First-principles data

| formula | space group | case | theory | remark | result |
|---|---|---|---|---|---|
| Zr2IrRu3 | R-3m, No. 166 | biaxial ε∥ = -0.75%, (0001) plane | r2SCAN meta-GGA | - | ΔE vs. the undeformed cell 2.428 meV atom⁻¹; avg. in-plane stress (+ = tension) -3.139 GPa |
| Au8In | I4/mmm | -2.25% uniaxial strain along [110], other dimensions held | r2SCAN meta-GGA | - | ΔE vs. the undeformed cell 4.727 meV atom⁻¹; uniaxial tensile stress (negative in compression) -3.860 GPa |
| Li2TlAsS4 | I-42m, No. 121 | biaxial ε∥ = +0.5%, (100) plane | PET-OMat-S (machine-learned potential) | - | ΔE vs. the undeformed cell 0.141 meV atom⁻¹; avg. in-plane stress (+ = tension) 0.190 GPa |
| Ti2Ta5 | I4/mmm, No. 139 | biaxial ε∥ = -2.4%, (100) plane | PET-OMAD-S (machine-learned potential) | - | ΔE vs. the undeformed cell 7.705 meV atom⁻¹; avg. in-plane stress (+ = tension) -3.322 GPa |
| MgHg3S4 | R3m | +1.5% biaxial strain in the (11-20) plane | GAM | - | ΔE vs. the undeformed cell 2.703 meV atom⁻¹; avg. in-plane stress (+ = tension) 1.173 GPa |
| β-cristobalite silicon(IV) oxide | I-42d, No. 122 | applied [100]–[001] shear of +2.25% | DFT (PBEsol) | - | ΔE vs. the undeformed cell 0.538 meV atom⁻¹; shear stress σs 0.513 GPa |
| Pt3Al | Pm-3m | +1% biaxial strain in the (111) plane | MEAM (force field) | - | ΔE vs. the undeformed cell 3.268 meV atom⁻¹; avg. in-plane stress (+ = tension) 3.530 GPa |
| Mn2CoSi3 | Cmmm | +4.5% uniaxial strain along [100], other dimensions held | DFT (PBEsol) | doubtful | ΔE vs. the undeformed cell 24.60 meV atom⁻¹ |